Q: What does harmonic transition-state theory on RPBE//rev-vdW-DF2 give for SiF$_2$I$_2$_ads → SiF$_2$I_ads + I_ads on silicon-terminated tetragonal MoSi$_2$(112)?
A: The log10 of the backward rate constant in s⁻¹ (300 °C, per site at unit coverages) is -3.9 and the log10 of the reaction probability per collision from the gas (300 °C) is -10.3.

Q: What does harmonic transition-state theory on RPBE//rev-vdW-DF2 give for the reaction Ru(CO)5* → Ru(CO)4* + CO* on Ru(0001) (remark: it probably has a faster way to split; a reactant or product has no intact minimum)?
A: The log10 of the backward rate constant in s⁻¹ (300 °C, per site at unit coverages) is 9.1.

Task: estimate the harmonic transition-state theory on RPBE//rev-vdW-DF2 result for decomposition of adsorbed Mo(PF$_3$)$_5$ to adsorbed Mo(PF$_3$)$_4$ and adsorbed PF$_3$ on the Mo(110) surface (remark: only an estimate, as no saddle converged; a reactant or product has no intact minimum).
Answer: log10 of the backward rate constant in s⁻¹ (300 °C, per site at unit coverages) -0.9

Q: What does harmonic transition-state theory on optB88-vdW//rev-vdW-DF2 give for the reaction Si2H6* → SiH3SiH2* + H* on Rh(111) precovered with 4.0 Cl per nm² (1.01 nm² cell) (remark: the same calculation in rev-vdW-DF2 missed its lab check on clean surfaces' barriers; a bond is so stretched that an adsorbate may be little more than its pieces; an adsorbed state may be short-lived; the saddle is mainly another motion than the bond's breaking)?
A: The log10 of the backward rate constant in s⁻¹ (300 °C, per site at unit coverages) is -10.9.